crystal, theory, remark, result
Fm-3m BaO(100) on Pnma SrHfO3(010), r2SCAN+rVV10, -, work per unit area to separate the interface into two free surfaces 2.89 J m⁻²; minimum distance across the interface d_min 2.11 Å; interface dipole Δ -1.97 eV
Sn (100) on a CaSnO3 (001) substrate, r2SCAN+rVV10, this method failed a lab check: a work of adhesion's change between two substrates, reversible work per unit area to separate the interface into two free surfaces 1.05 J m⁻²; work of adhesion W_ad (at most 2γ_metal) 1.05 J m⁻²; Young's contact angle 39 deg
AgMg(110) on Ti-ended Ti2AlC(0001) (211 MAX structure), r2SCAN+rVV10, -, reversible work per unit area to separate the interface into two free surfaces 3.05 J m⁻²; work of adhesion W_ad (at most 2γ_metal) 2.18 J m⁻²; Young's contact angle 0 deg; interfacial separation 2.50 Å
cubic C (100)/Nb2O5 (111) stack, r2SCAN+rVV10, -, work per unit area to separate the interface into two free surfaces 1.36 J m⁻²; minimum distance across the interface d_min 1.38 Å; interface dipole Δ 0.68 eV
Ba2In2O5 (100)/InGaO3 (11-20) stack, r2SCAN+rVV10, -, work per unit area to separate the interface into two free surfaces 1.58 J m⁻²; minimum distance across the interface d_min 1.79 Å; interface dipole Δ 1.40 eV
Ta(110) on MoSi2(001) (molybdenum disilicide structure), r2SCAN+rVV10, this method failed its lab check, reversible work per unit area to separate the interface into two free surfaces 4.57 J m⁻²; work of adhesion W_ad (at most 2γ_metal) 4.57 J m⁻²; Young's contact angle 53 deg
Pmmn Cu3Al(001) on Fm-3m KH(100), r2SCAN+rVV10, this method failed a lab check: work of separation, work per unit area to separate the interface into two free surfaces 0.87 J m⁻²
TaS2 (0001)/Cu6Sn5 (110) stack, r2SCAN+rVV10, -, work per unit area to separate the interface into two free surfaces 1.10 J m⁻²; minimum distance across the interface d_min 2.18 Å; contact potential difference Φ(TaS2) − Φ(Cu6Sn5) 1.72 eV
ilmenite-type CaSnO3 (01-12)/Si (110) stack, r2SCAN+rVV10, -, work per unit area to separate the interface into two free surfaces 1.85 J m⁻²; minimum distance across the interface d_min 1.62 Å; interface dipole Δ -2.12 eV
Cu2ZnGeTe4 (001)/tetragonal BaTiO3 (210) stack, r2SCAN+rVV10, -, work per unit area to separate the interface into two free surfaces 1.28 J m⁻²; minimum distance across the interface d_min 1.79 Å; interface dipole Δ 2.62 eV
Sr3P2O8 (0001)/cubic ZrO2 (111) stack, r2SCAN+rVV10, -, work per unit area to separate the interface into two free surfaces 0.41 J m⁻²; minimum distance across the interface d_min 2.61 Å; interface dipole Δ -0.07 eV
Ga (010) on a WC-terminated W2C (110) substrate, r2SCAN+rVV10, -, reversible work per unit area to separate the interface into two free surfaces 3.00 J m⁻²; work of adhesion W_ad (at most 2γ_metal) 2.64 J m⁻²; Young's contact angle 0 deg; interfacial separation 1.22 Å
ScAl3 (100)/MgH2 (100) stack, r2SCAN+rVV10, this method failed a lab check: work of separation, work per unit area to separate the interface into two free surfaces 0.99 J m⁻²
Ir (110)/La2TiO5 (001) stack, r2SCAN+rVV10, this method failed a lab check: work of separation, work per unit area to separate the interface into two free surfaces 2.25 J m⁻²
Ti5Si4 (001)/W5Si3 (100) stack, r2SCAN+rVV10, -, work per unit area to separate the interface into two free surfaces 3.55 J m⁻²; minimum distance across the interface d_min 2.38 Å; contact potential difference Φ(Ti5Si4) − Φ(W5Si3) -0.73 eV
Nb5B6 (010)/cubic GaN (100) stack, r2SCAN+rVV10, this method failed a lab check: work of separation, work per unit area to separate the interface into two free surfaces 5.57 J m⁻²